Simulation summary

* a single Mo adatom on Cu(111) with Mn in a quarter of its top layer: GGA-PBEsol (remark: functionals disagree on its spin; the added element's arrangement is assumed) distance to the nearest Mn atom (at its lowest site) 1.91 Å, height above the clean surface's outermost atom (at its lowest site) 1.48 Å, Bader charge (at its lowest site) 0.34 e, magnitude of its Hirshfeld spin moment (at its lowest site) 0.90 μB